First-principles data

Q: What does DFT (r2SCAN) give for AgBC4P2N2 (space group Cmm2)?
A: The V/N is 22.4 Å³ per atom.

Q: What does PET-OMAD-S (machine-learned potential) give for intermetallic TiCuAl2 (space group #166)?
A: The V/N is 14.9 Å³ per atom.

Q: What does DFT (PBEsol) give for intermetallic Ta5VPt2 (space group #115)?
A: The V/N is 16.5 Å³ per atom.

Task: estimate the DFT (PBEsol) result for Ti4Zr2Co5Rh (space group I4/mmm).
Answer: V/N 13.8 Å³ per atom

Task: estimate the DFT (PBEsol) result for Mg3NiPd2Ga3 (space group P-62m).
Answer: V/N 15.5 Å³ per atom

Q: What does DFT (r2SCAN) give for yttrium cobalt telluride (Y7Co2Te2) (space group #44)?
A: The V/N is 26.3 Å³ per atom.

Q: What does PET-OMAD-S (machine-learned potential) give for intermetallic Mg3RhCu2 (space group #123)?
A: The V/N is 14.9 Å³ per atom.

Q: What does DFT (r2SCAN) give for AgP3O8 (space group #12)?
A: The V/N is 11.9 Å³ per atom.